DFT results

| compound | space group | case | method | result |
|---|---|---|---|---|
| Ga₆AlSn | P4/mmm, No. 123 | neutral Ga antisite on the Sn site, 32-atom supercell | GGA-PBEsol | N(E) within ~0.4 eV of EF 0.481 states/eV per atom |
| UOSe (uranium oxide selenide) | P4/nmm, No. 129 | neutral interstitial Li atom, 24-atom supercell | LDA+U | N(E) within ~0.4 eV of EF 0.164 states/eV per atom; near-EF spin polarization 89.88 %; total magnetization of the cell 16.98 μ_B; maximum local spin moment 1.773 μ_B |
| Si6C | R3m | - | LDA | N(E) within ~0.4 eV of EF 0.089 states/eV per atom |
| PtPd5Ag4 | P4/mmm | neutral O interstitial, 40-atom cell | GGA-PBEsol | N(E) within ~0.4 eV of EF 0.847 states/eV per atom |